Computed values

DFT-r2SCAN gives an N vacancy near the interface of Si3N4 on the polar faces of Al0.25Ga0.75N (4.0 Å deep in a-Si3N4 on N-face Al0.25Ga0.75N (000-1), interface 2, 3 Si neighbours) (remark: one site in one model; a metastable level in HSE06; not converged with the cell's size; the same calculation in HSE06 missed its lab check) a transition level above valence band of Al0.25Ga0.75N (+3/+2) of 1.86 eV.
TASK gives a Ga dangling bond (backed by three N) with Si in place of the Ga near the interface of Al2O3 on Al0.25Ga0.75N(0001) (at a depth of 0.8 Å in Al0.25Ga0.75N, measured from interface 1 between its Ga face (0001) and Al2O3) (remark: one site in one model; the defect moves or rebonds away from this site; its depth differs with its charge; the same calculation in HSE06 missed its lab check) a transition level above valence band of Al0.25Ga0.75N (+2/+1) of 1.91 eV.
DFT-r2SCAN gives an N dangling bond (backed by three Ga) near the interface of SiO2 on the polar faces of Al0.25Ga0.75N (1.1 Å into the Al0.25Ga0.75N from interface 2, the N face, (000-1), of Al0.25Ga0.75N against SiO2) (remark: one site in one model; one charge is only metastable; the defect moves or rebonds away from this site; not converged with the cell's size; the same calculation in HSE06 failed its lab check on Si and SiC) a transition level above valence band of Al0.25Ga0.75N (+1/0) of -0.63 eV.